First-principles data

formula  space group  case  functional  remark  result
Bi4Sb2Se3  P-3m1  -  HSE06+D3  -  crystal density 8.105 g cm⁻³; average nearest-neighbor distance ⟨dNN⟩ 2.957 Å; unit cell dimension a 4.280 Å; cell parameter along the c axis 17.00 Å; ⟨d⟩ from the Sb site to its 6 NNs 3.136 Å
BiF6HgLi  P3  -  GW (G0W0@HSE06)  -  calculated minimum direct band gap 6.878 eV
GeNi2Y  R-3m  -  PBEsol  without LO-TO splitting  highest phonon wavenumber at q = 0 (without LO–TO splitting) 274 cm^-1
CrMo3V4  Fmmm  -  HSE06  -  D(E) averaged from about 0.2 eV below to about 0.2 eV above EF 0.749 states/eV per atom
InNTi3  Pm-3m  -  vdW-DF-cx  -  volume per atom 15 Å³/atom
cobalt(II) telluride (CoTe)  P63/mmc  -  HSE06  -  D(E) averaged from about 0.2 eV below to about 0.2 eV above EF 0.313 states/eV per atom; mean Fermi speed 5.564 10⁵ m/s
WRu2Ni  P4/mmm  -  PBEsol  -  ΔHf 0.0 eV/atom
Al2SrTe4  P4/nbm  -  PBEsol  -  wavenumber of the lowest-lying optical phonon at the Brillouin zone centre (negative if imaginary) 39.86 cm^-1; average electronic part of the relative permittivity 7.899; orientationally averaged refractive index in the long-wavelength limit 2.811
In2AlGaB2P6  P1  -  r2SCAN  -  volume per atom 19 Å³/atom
AlInPSb  Pmm2  -  HSE06  -  crystal density 4.520 g cm⁻³; average nearest-neighbor distance ⟨dNN⟩ 2.566 Å; unit cell dimension a 4.234 Å; lattice constant b 4.265 Å; cell parameter along the c axis 11.98 Å; ⟨d⟩ from the P site to its 4 NNs 2.483 Å
Sn5Ge4Pb3  Cm  -  PBEsol  without LO-TO splitting  highest phonon wavenumber at q = 0 (without LO–TO splitting) 223 cm^-1
Mo2IrSi3  P4/mmm  -  BEEF-vdW  -  volume per atom 14 Å³/atom
MgLaGe2  P4/mmm  on the lattice of MgLaSn2  optPBE-vdW  without LO-TO splitting  highest phonon wavenumber at q = 0 (without LO–TO splitting) 161 cm^-1
vanadium pentafluoride (VF5)  P4/n  at a pressure of 6 GPa  evGW@r2SCAN  -  calculated VBM–CBM gap 8.9 eV
BeCuAgGeSe4  I-4  -  PET-OMat-S (machine-learned potential)  -  modulus of rigidity (Hill average) 23.99 GPa; polycrystalline Young's modulus (Hill) 63.25 GPa; maximum phonon frequency at Γ (simulation cell) 455.8 cm^-1; alloy formation enthalpy from the I-42m parent compounds BeCu2GeSe4 and BeAg2GeSe4 12.42 meV/atom; Hill-averaged Poisson ratio 0.318; longitudinal sound speed in the polycrystalline material 4.122 km s⁻¹
1T-vanadium disulfide  P-3m1  +2.4% uniaxial strain parallel to [11-20]  r2SCAN-L  -  D(E) averaged from about 0.2 eV below to about 0.2 eV above EF 0.414 states/eV per atom; mean Fermi speed 1.474 10⁵ m/s; spin polarization near the Fermi level 66.95 %; largest single-site spin moment (m_max) 1.082 Bohr magnetons
TaTiZn4  Pmmm  -  HSE06  -  volume per atom 15 Å³/atom
GeIrPdSi  Pmn21  -  BEEF-vdW  -  ΔHf -0.5 eV/atom
AsGa5PSb3  R3m  biaxially strained by +1.6% in the (10-10) plane  PBEsol  -  strain-induced change in total energy 4.481 meV/atom; ⟨σ∥⟩ (tension positive) 1.736 GPa
ZrGaTl2  I4/mmm  -  PET-OMAD-S (machine-learned potential)  -  bulk modulus B 85 GPa
BaTaN2  R-3m  -  PBEsol  -  ΘD (elastic) 475.0 K
Se3Te5Zn8  P3m1  -  Stillinger-Weber (force field)  -  elastic stiffness c44 26.01 GPa; Hill-averaged Poisson ratio 0.320; longitudinal sound speed in the polycrystalline material 4.488 km s⁻¹; speed of sound (shear waves, polycrystal) 2.311 km s⁻¹; ΘD (elastic) 259.2 K
AgMo4  I4/m  -  PBEsol  -  volume per atom 16 Å³/atom
K2Li2Se4Zr  C2/m  -  PBEsol  doubtful  static k value 32